Computed values

InGaZnO4 in a low-density amorphous state at 5.53 g/cm³, O atom (bonded to 2 In, 1 Ga and 1 Zn at 1.87 to 2.16 Å), defect-free, melt-quenched sample 1
functional: r2SCAN with semicore states
remark: such values missed their lab check; a learned potential made the glass
C_Q(¹⁷O): -2.32 MHz